At the EAM (force field) level, CoAg2Al (P3m1, no. 156) (uniaxially strained by +1.5% along [11-20], zero transverse strain) shows a strain-induced change in total energy of 1.985 meV atom⁻¹ and a uniaxial tensile stress (negative in compression) of 2.637 GPa.
At the PET-OMAD-S (machine-learned potential) level, Sc5Al2P7 (C2/m) (+1% biaxial strain in the (010) plane) shows a strain-induced change in total energy of 2.662 meV atom⁻¹ and an average in-plane normal stress (+ tensile, − compressive) of 2.357 GPa.